Simulation summary

| compound | space group | system | theory | result |
|---|---|---|---|---|
| Sc4Zn2SeS | C2/m | 2 + 2 superlattice | DFT-r2SCAN | average distance d_avg from S to the 6 nearest atoms 2.623 angstrom; average distance d_avg from Se to the 6 nearest atoms 2.752 angstrom |
| HgCu2SbSe2S2 | Cm | 2 + 2 superlattice | DFT-r2SCAN | volume per atom 23.4 Å³ per atom |
| Al2Si2SbP | Pm | 1 + 1 superlattice | DFT-PBEsol | me* 0.28 m_e |
| Be4CoAl | F-43m | - | DFT-HSE06 | a 5.915 angstrom; D_calc 3.914 g/cm3; average nearest-neighbor distance 2.201 angstrom; average distance d_avg from Co to the 16 nearest atoms 2.478 angstrom |